Crystal & Symmetry & Functional & Remark & BaInAlTe$_{4}$–SrInAlTe$_{4}$ mixing energy (P4/nbm endmembers as reference) [meV per atom] \\
\hline
BaSrIn$_{2}$Al$_{2}$Te$_{8}$ & P422, tetragonal & r²SCAN+rVV10 & doubtful: it includes the strain energy of another functional's geometry & 0.684 \\